Compound, Symmetry, Functional, Remark, ΔH_mix relative to SrTiO3 (I4/mcm) and SrSnO3 (I4/mcm) [meV atom⁻¹]
Sr2TiSnO6, I4/m, MACE-MPA-0 (machine-learned potential), doubtful: the cell and its end members may not have kept one structure, 1.340